Crystal	Space group	Case	Theory	Remark	Result
amorphous InGaZnO4 surface with an OH density of 6.9 nm⁻²	-	reaction O-H* + Si2Cl6 → O-Si(SiCl3)Cl2* + HCl (first ligand exchange; SiCl3 = trichlorosilyl), 1.16 nm² simulation cell	HSE06-D3(BJ)//r²SCAN+rVV10	not checked against measurements; a more strongly bound state lies off this path; one patch of a glass that a learned potential made	ΔE_ads before reaction (negative if bound) -1.48 eV
m-HfO2	-	In substituting for Hf, charge 0, spin 1/2, about C1 symmetry, nucleus: O with 2 Hf at 2.03 to 2.08 Å and 1 In at 2.09 Å, 2.72 Å from the atom with the most spin	PBEsol on HSE06 geometries	a lower, rearranged state exists	¹⁷O isotropic hyperfine coupling constant -4.62 MHz; ¹⁷O dipolar hyperfine coupling T (A∥ = a_iso + 2T) -5.48 MHz; ¹⁷O quadrupole coupling constant -2.41 MHz; Voronoi spin population of the atom 0.033 electrons
coincidence interface of NiAl(110) with N-terminated wurtzite AlN(000-1)	-	commensurate 8:11 interface supercell, rotated 12.4°, AlN strained 3.7%/-2.7%	r²SCAN	this method missed its lab check; an idealized interface; the partner is strained, as a thick film wouldn't be; a lower structure may exist; depends a little on the partner's thickness	interfacial adhesion energy 3.44 J/m²
a-SiO2 carrying 1.4 free OH nm⁻²	-	ligand transfer O* + Htfac → O-H* + tfac* (tfac = trifluoroacetylacetonate), which hands tfac to a top Si atom (originally bonded to 4 O), in-plane supercell area: 1.45 nm2	r²SCAN+rVV10	not checked against measurements; one patch of a glass that a learned potential made; the site is in a strained three-membered ring; the surface is metastable, as it has a lower form	adsorption energy of the reactant in the initial state, negative when bound -0.63 eV; reaction energy (from the separated reactants to the product, in the surface's lowest form found) -1.51 eV
NHNH* on Mo(111)	-	-	detailed balance with unit sticking on optB88-vdW//rev-vdW-DF2	the same calculation in rev-vdW-DF2 missed its lab check on binding energies	lg(k_des/s⁻¹) at T = 200 °C -14.1; lg(k_des/s⁻¹) at T = 300 °C -8.7; lg(k_des/s⁻¹) at T = 400 °C -4.9
Si	Fd-3m, cubic	(311) face, surface relaxed with 1×1 periodicity, 18.0 Å slab terminated at a 0.41 Å interplanar gap, Si lying 0.31 Å inward of the highest surface atom	r²SCAN	-	vertical shift from the bulk lattice site (positive towards the vacuum) 0.14 Å; displacement parallel to the surface from the ideal bulk site 0.09 Å; Bader effective charge Q -0.01 e; closest Si–Si separation 2.359 Å
CHCCH adsorbed on Ir(111)	-	-	rev-vdW-DF2	this method missed its lab check	formation energy (reference species: CH4(g), H2(g)) 3.01 eV
amorphous multicomponent oxide with In, Ga and Zn cations in a mole ratio of 1:4:1	-	Ga atom (with a share of the trapped electrons; neighbours O at 1.91, 1.94, 1.96 and 2.17 Å; nearest metal Ga at 2.96 Å; 1.65 Å from the defect) at an O vacancy (charge 0; the missing O was bonded to 3 Ga; nearest metals Ga at 1.5 Å, Ga at 1.7 Å, Ga at 2.3 Å, Ga at 3.1 Å and Zn at 3.1 Å)	LAK on r²SCAN geometries	such values missed their lab check; a learned potential made the glass	quadrupole interaction constant C_Q of the ⁷¹Ga nucleus -10.8 MHz; electric field gradient asymmetry parameter 0.26
gas-phase dissociation InH2Et → InH2 + C2H5	-	-	ωB97M-V//ωB97X-D3(BJ)	not checked against measurements	ΔE_diss(0 K) 2.51 eV
clean (110)-oriented NiAl surface	-	O atom (bonded to H, and to 2 Al and Ni of the surface) of intact adsorbed OH, areal coverage of 1.08 per square nanometer	RPBE ΔSCF on r²SCAN+rVV10 geometries	its lab check passed, but had no case like this	O 1s XPS peak position on a Fermi-referenced binding-energy scale calibrated with one measured line 532.28 eV
STHs (O-O peroxide defect, q = +2) in a-In-Zn-O (In/Zn = 2/1)	-	on atoms within a few Å of an O site at the top of the valence band, originally bonded to Zn at 1.89 Å, In at 2.05 Å, Zn at 2.10 Å, In at 2.19 Å	HSE06 (relaxed in HSE06)	a learned potential made the glass; not checked against measurements, and a related check on crystals missed; one site in one model; includes a lasting rearrangement of the glass	(2+/0) defect level below the bottom of the conduction band 1.20 eV; (2+/+) defect level below the bottom of the conduction band 0.85 eV; (2+/0) defect level above the top of the valence band 0.86 eV; (2+/+) defect level above the top of the valence band 1.20 eV
clean TiN (100) facet	-	bis(cyclopentadienyl)dihydridomolybdenum adsorbed on a full inhibitor layer of bis(dimethylamino)dimethylsilane (bound by SiMe2(NMe2)2 → SiC4H12N* + C2H6N*; 1.1 per nm²), 1.78 nm² periodic slab model	r²SCAN+rVV10	not checked against measurements; its electronic state is in doubt	molecular E_ads, negative for exothermic adsorption -0.71 eV
bare Cu(111)	-	H2O adsorbed on a full inhibitor layer of pyridine (bound by pyridine → C5H4N* + ½ H2; 4.7 per nm²), 1.48 nm² cell, gas at 10 Pa	transition-state theory on optB88-vdW//r²SCAN+rVV10	r2SCAN+rVV10 missed its lab check on layers' densities and losses	log10 of the equilibrium site occupancy (fraction of sites) by the intact molecule at 250 °C, neglecting reactions -8.1
WF3⁺ formation from gas-phase WHF3 (e⁻ + WHF3 → WF3⁺ + H + 2e⁻)	-	-	PBE0-D3(BJ)//ωB97X-D3(BJ)	not checked against measurements; a ground state's spin is unsure	0 K thermochemical limit for the reaction 11.27 eV
Rh	Fm-3m, cubic	substitutional Ru atom	PBEsol + defect scattering theory	-	specific residual resistivity (dilute limit) 0.442 μΩ cm per at.%
the gas-phase reaction Pb(OH)4 → Pb(OH)3 + OH	-	-	a collision-limit estimate on ωB97M-V//PBE0-D3(BJ)	not checked against measurements	log10 k∞ (s⁻¹), upper bound, 200 °C -9.1; log10 k∞ (s⁻¹), upper bound, 300 °C -4.4; log10 k∞ (s⁻¹), upper bound, 400 °C -1.1